Niobium at the zirconium position in a sheet of Hf2ZrS4Se2 (site fraction 1/4) was studied in HSE06, where its theoretical HOMO-LUMO energy gap ΔE_HL equals 1.054 eV, its total magnetization of the cell equals 1 μ_B and its largest atomic spin magnetic moment equals 0.660 μ_B.
Within PBEsol, arsenic at the silicon position (site 5 of 13) in ordered Sn0.1875Si0.8125 (Cm, No. 8) (site fraction 1/26) (remark: doubtful: it relaxed to a cell whose proportions differ from the given one's by over 8%) is found to have a theoretical HOMO-LUMO energy gap ΔE_HL of 0.000 eV.